We ran r²SCAN+rVV10 on triclinic C13H12N2O5 (#2) and found that its mean electron effective mass is 6.40 m_e.
When alpha-SnSe (Pnma) is calculated with r²SCAN+rVV10, the mean electron effective mass is 0.23 m_e.
When trigonal Cs3AcTa2O8 (#164) is calculated with DFT-r2SCAN, the mean electron effective mass is 0.46 m_e.
We ran r²SCAN+rVV10 on triclinic C30H30CoF6N6O2 (#2) and found that its mean electron effective mass is 38.00 m_e.
We ran r²SCAN+rVV10 on monoclinic KRe2O4F7 (#13) and found that its mean electron effective mass is 6.20 m_e.
We ran DFT-r2SCAN on monoclinic BaSnV2O8 (#12) and found that its mean electron effective mass is 3.10 m_e.
When monoclinic AgCO3 (#15) is calculated with DFT-r2SCAN, the mean electron effective mass is 8.40 m_e.
We ran r²SCAN+rVV10 on orthorhombic KNaSe (#62) and found that its mean electron effective mass is 0.27 m_e.